We ran r2SCAN+D3(BJ)-ATM on the (010) facet of BrF2HgRb (No. 11) (9.7 Å film) and found that its surface energy is 0.2 J/m². When the (11-20) facet of AsGa3InP3 (No. 160) (4.0 Å film) is calculated with r2SCAN+D4, the surface energy is 0.7 J/m². When the (010) surface of Pd3NiZn2 (Cmmm) (6.3 Å film) is calculated with HISS (remark: doubtful: it includes the strain energy of another functional's geometry), the surface energy is 1.4 J/m². When the (010) facet of Y-Zn-Ga compound Y4ZnGa3 (No. 44) (10.7 Å film) is calculated with LDA (remark: doubtful: it includes the strain energy of another functional's geometry), the surface energy is 1.4 J/m². When the (010) facet of calcium phosphide CaP4 (No. 14) (12.9 Å film) is calculated with HSE06, the surface energy is 0.8 J/m². We ran r2SCAN on the (001) surface of Fe2AgS3 (P21/c) (10.6 Å film) (remark: doubtful: it includes the strain energy of another functional's geometry) and found that its surface energy is 0.3 J/m². When the (010) facet of sodium holmium chloride Na3HoCl6 (No. 14) (3.6 Å film) is calculated with PBEsol, the surface energy is 0.4 J/m². When the (110) facet of Ir-Rh-Zn-Al compound IrRhZnAl (No. 216) (8.4 Å film) is calculated with HSE06 (remark: doubtful: it includes the strain energy of another functional's geometry), the surface energy is 2.3 J/m². When the (100) facet of yttrium copper oxide Y2Cu2O5 (No. 12) (17.2 Å film) is calculated with HSE06 (remark: doubtful: it includes the strain energy of another functional's geometry), the surface energy is 0.7 J/m². We ran PBEsol on the (100) surface of H2V2O5 (C2/m) (17.9 Å film) and found that its surface energy is 0.4 J/m². When the (100) surface of HfAgGe2 (P4/nmm) (9.6 Å film) is calculated with r2SCAN, the surface energy is 1.6 J/m². When the (010) facet of indium aluminum nitride InAlN2 (No. 33) (6.6 Å film) is calculated with PET-OMAD-S (machine-learned potential), the surface energy is 1.8 J/m². We ran PET-OMat-S (machine-learned potential) on the (001) facet of FeSSe (No. 198) (5.5 Å film) and found that its surface energy is 0.9 J/m². We ran WC on the (100) facet of titanium germanide Ti3Ge2 (No. 127) (6.7 Å film) (remark: doubtful: it includes the strain energy of another functional's geometry) and found that its surface energy is 2.5 J/m². When the (100) facet of θ-Al2O3 (11.5 Å film) is calculated with LDA, the surface energy is 0.9 J/m². In experiments on Al2O3 (phase not stated), the mean surface energy is 0.905 J/m² (polycrystal). We ran PET-OMat-S (machine-learned potential) on the (010) surface of Mn5FeCo6 (Cmmm) (6.0 Å film) and found that its surface energy is 2.5 J/m². We ran MACE-MPA-0 (machine-learned potential) on the (100) facet of potassium cadmium chloride K2CdCl4 (No. 12) (22.9 Å film) and found that its surface energy is 0.2 J/m². When the (100) facet of CSi6Sn3 (No. 44) (7.8 Å film) is calculated with r2SCAN, the surface energy is 0.9 J/m². We ran PBEsol on the (11-20) facet of Pd-Cu compound Pd2Cu7 (No. 162) (9.0 Å film) and found that its surface energy is 1.8 J/m². When the (10-10) facet of ClCs3F2 (No. 164) (3.8 Å film) is calculated with PBEsol+D3(BJ) (remark: doubtful: it includes the strain energy of another functional's geometry), the surface energy is 0.4 J/m². When the (110) facet of Zr-Nb-Pd compound Zr2NbPd (No. 123) (9.5 Å film) is calculated with r2SCAN, the surface energy is 1.9 J/m². We ran r2SCAN on the (11-20) facet of scandium sulfide ScS (No. 194) (9.0 Å film) and found that its surface energy is 1.2 J/m². We ran MACE-MPA-0 (machine-learned potential) on the (110) surface of PtPdTe4 (C2/m) (4.0 Å film) and found that its surface energy is 0.4 J/m². We ran PBEsol on the (10-11) facet of alpha-quartz GeO2 (3.4 Å film) and found that its surface energy is 1.1 J/m².